Q: What does r2SCAN+rVV10 give for H2Ba2SOI2 in Cm?
A: The mean distance from the Ba site to its first shell of neighbours is 2.821 Å.

Q: What does GGA-PBEsol give for LaNiZnGe2 in I-4m2 (remark: without LO-TO splitting)?
A: The highest zone-center phonon frequency is 242 cm⁻¹.

Task: estimate the HISS result for GaNbO4 in C2/m.
Answer: calculated smallest direct gap 6.214 eV

Task: estimate the r²SCAN result for Ba2SnS4 in P21/m.
Answer: formation energy -1.70 eV per atom

Q: What does GGA-PBEsol give for NdOF in P4/nmm?
A: The largest spin moment on one atom is 2.868 μB.

Task: estimate the vdW-DF3-opt2 result for Pd3Al in P4/mbm.
Answer: volume 14.6 Å³ per atom

Task: estimate the r²SCAN result for ordered VCoSi0.25Ge0.75 in P-43m (under 8 GPa pressure).
Answer: lowest optical phonon at the zone centre (negative if imaginary) 161.3 cm⁻¹

Task: estimate the PET-OMat-S (machine-learned potential) result for LiNiH3 in Pm-3m.
Answer: formation energy -0.28 eV per atom

Q: What does GGA-PBEsol give for MgZnSnO4 in Imma?
A: The volume is 11.5 Å³ per atom.

Task: estimate the PET-OMAD-S (machine-learned potential) result for Nb3TiCN3 in P4mm.
Answer: elastic constant C44 107.4 GPa, Poisson's ratio (Hill average) 0.284, longitudinal speed of sound in a polycrystal 7.826 km/s, transverse speed of sound in a polycrystal 4.299 km/s and elastic Debye temperature 653.6 K

Q: What does r²SCAN give for Y2GaTe in R-3m?
A: The resistivity at 300 K is 46.8 μΩ cm.

Q: What does GGA-PBEsol give for ordered BeGeP0.5As1.5 in C2?
A: The formation energy is -0.19 eV per atom.